Formula & System & Theory & Remark & Attacked germanium to leaving germanium distance [Å] & Ge–H distance (attacked atom to the molecule's attacking atom) [Å] & H···H distance (attacking atom of the molecule to transferred atom) [Å] & Internuclear distance r from the migrating H to the leaving-group Ge [Å] \\
\hline
non-crystalline GeSe & reaction Ge-Ge + H2 → Ge-H + H-Ge of one molecule with one Ge-Ge bond, at one 2.5 Å bond picked for a low product, with the attacked Ge bonded to 3 Se and 1 Ge, and the leaving Ge to 4 Ge at angles of 82°, 107° and 112° to the bond, in the product & r²SCAN+rVV10 & a learned potential made the glass & 3.57 & 1.54 & 4.49 & 1.55 \\